formula	case	functional	remark	log10 of the rate constant in s⁻¹ from the adsorbed state at 100 °C	log10 of the rate constant in s⁻¹ from the adsorbed state at 200 °C	log10 of the rate constant in s⁻¹ from the adsorbed state at 300 °C	log10 of the rate constant in s⁻¹ from the adsorbed state at 400 °C
hydroxylated (-111) surface of monoclinic HfO2, bearing 2.3 terminal and 2.3 bridging OH groups per square nanometre	reaction W(CO)6 → W(CO)5* + CO (neutral ligand's displacement), 1.31 nm² surface cell	transition-state theory on HSE06-D3(BJ)//r²SCAN+rVV10	not checked against measurements; a more strongly bound state lies off this path; the barrier may be largely the molecule's release from another site	-5.8	-1.8	0.7	2.5